Computed values

Q: What does r2SCAN meta-GGA give for AuSiP (11-20) (R3m, rhombohedral) (outermost layer AuSiP, subsurface AuSiP)?
A: The Δz of surface Au (positive away from the slab center) is -0.42 angstrom, the Δz of surface Si (positive away from the slab center) is -0.48 angstrom and the Δz of surface P (positive away from the slab center) is 0.14 angstrom.

Q: What does r2SCAN meta-GGA give for SrNi2Rh3 (10-11) (P6/mmm, hexagonal) (outermost layer half a plane of Rh, subsurface Ni)?
A: The Δz of surface Rh (positive away from the slab center) is -0.08 angstrom.

Task: estimate the r2SCAN meta-GGA result for Rh2IrGa3 (1 0 3) (P4/mmm, tetragonal) (outermost layer Rh2IrGa3, subsurface Rh2IrGa3).
Answer: Δz of surface Ga (positive away from the slab center) 0.17 angstrom, Δz of surface Rh (positive away from the slab center) -0.11 angstrom and Δz of surface Ir (positive away from the slab center) -0.14 angstrom

Task: estimate the r2SCAN meta-GGA result for Ca2Pd3In (10-11) (R-3m, rhombohedral) (outermost layer half a plane of Pd, subsurface Ca).
Answer: Δz of surface Pd (positive away from the slab center) -0.15 angstrom